Simulation summary

| crystal | symmetry | system | method | remark | result |
|---|---|---|---|---|---|
| Pd-Ag-Cu-Sn compound PdAg2Cu3Sn6 | P3m1, trigonal | +2% strain applied along the [0001] axis | DFT (PBEsol) | - | cell volume per atom 20.1 Å³ per atom |
| C4H4O2 | P-1, triclinic | 1 GPa | MN15-L | doubtful | directional harmonic mean hole mass ⟨1/m_h*⟩⁻¹ 2.836 m₀ |
| ScSeTe | P-1, triclinic | - | DFT (PBEsol) | - | bulk modulus B_0 47 GPa |
| calcium nickel silver antimonide (Ca2Ni4AgSb3) | P-4m2, tetragonal | - | MS1 | doubtful: it includes the strain energy of another functional's geometry | heat of formation -0.46 eV/atom |